Formula	Space group	System	Theory	Remark	O 1s XPS chemical shift vs. the equivalent site in the defect-free crystal [eV]	O 1s core-level binding energy shift relative to the average over O sites in the perfect crystal [eV]	Initial-state contribution to the O 1s core-level shift relative to the same site in the perfect crystal [eV]	ΔE_B(O 1s) due to final-state effects (vs. the same site in the pristine host) [eV]
InGaZnO4	P2/m	P on O's site, Ga and Zn ordered in rows, charge -1, on the O site with 1 Zn at 1.98 Å and 3 In at 2.15 to 2.17 Å, atom: O with 2 Ga at 1.95 Å and 2 Zn at 2.00 to 2.07 Å, 4.2 Å from the defect	r2SCAN ΔSCF	such values missed their lab check	-0.05	0.21	0.00	-0.05